{"compound": "FeCoB2", "space_group": "Amm2, no. 38", "system": "(100)-plane biaxial strain: +3%", "method": "PBEsol", "average DOS within approximately ±0.2 eV of the Fermi level [states/eV per atom]": 0.649, "average electron speed at the Fermi level [10⁵ m/s]": 2.125, "spin polarisation of the electronic states near the Fermi level [%]": -29.59, "average in-plane normal stress (+ tensile, − compressive) [GPa]": 11.49}
{"compound": "AgAuNiSn", "space_group": "P3m1, no. 156", "method": "LDA", "remark": "doubtful: it relaxed to a cell whose proportions differ from the given one's by over 8%", "average DOS within approximately ±0.2 eV of the Fermi level [states/eV per atom]": 0.426, "average electron speed at the Fermi level [10⁵ m/s]": 5.759}
{"compound": "Ta2Cr", "space_group": "I4/mmm, no. 139", "system": "+0.5% axial strain in the [110] direction", "method": "HSE06", "average DOS within approximately ±0.2 eV of the Fermi level [states/eV per atom]": 0.827, "average electron speed at the Fermi level [10⁵ m/s]": 4.268, "E_strain [meV per atom]": 0.163, "uniaxial stress (+ tensile, − compressive) [GPa]": 0.541}
{"compound": "RuCu3Al3", "space_group": "R3m, no. 160", "method": "optPBE-vdW", "average DOS within approximately ±0.2 eV of the Fermi level [states/eV per atom]": 0.549}
{"compound": "Mo", "space_group": "Fm-3m", "method": "HSE06", "average DOS within approximately ±0.2 eV of the Fermi level [states/eV per atom]": 0.922, "average electron speed at the Fermi level [10⁵ m/s]": 6.693}
{"compound": "ZnHf4In5", "space_group": "P4/mmm", "method": "PBEsol", "average DOS within approximately ±0.2 eV of the Fermi level [states/eV per atom]": 0.547}
{"compound": "yttrium platinum borocarbide", "space_group": "I4/mmm, no. 139", "method": "HISS+SOC", "average DOS within approximately ±0.2 eV of the Fermi level [states/eV per atom]": 0.254}
{"compound": "Mg2CoCuO6", "space_group": "R3, no. 146", "method": "LDA", "average DOS within approximately ±0.2 eV of the Fermi level [states/eV per atom]": 0.822, "spin polarisation of the electronic states near the Fermi level [%]": -11.89, "largest on-site spin moment [μ_B]": 0.801}